When Ti<sub>2</sub>Zr<sub>3</sub>Si<sub>3</sub> (P6<sub>3</sub>/mcm, #193) is calculated with DFT (r2SCAN), the mean atomic volume is 17.5 Å³/atom.
When SrLi<sub>2</sub>SiS<sub>4</sub> (I-42m, #121) is calculated with DFT (r2SCAN), the G is 27 GPa and the tensile modulus is 68 GPa.
We ran r2SCAN+rVV10 on zinc-blende magnesium selenide and found that its net magnetization is 0.00 μB/atom.
We ran hybrid DFT (HSE06) on Ti<sub>3</sub>HfO<sub>8</sub> (P2/c, #13) and found that its net magnetization is 0.00 μB/atom.